According to G₀W₀@r2SCAN (with r2SCAN's spin-orbit coupling added), AcNaCs2Cl6 [Fm-3m] has a calculated lowest direct G₀W₀ quasiparticle gap including SOC of 8.14 eV and a calculated G₀W₀+SOC gap difference E_g(direct) − E_g(fundamental) of 0.00 eV.
At the DFT-r2SCAN level, Os3Zr3SiB2 [P-62m] shows a V/N of 14.3 A^3/atom.
According to DFT-PBE, PdCs2F6 [Fm-3m] has a ΔH_f of -2.15 eV atom⁻¹.
At the r2SCAN+rVV10 level, NbSe2I2 [C2/m] shows a V/N of 30.3 A^3/atom.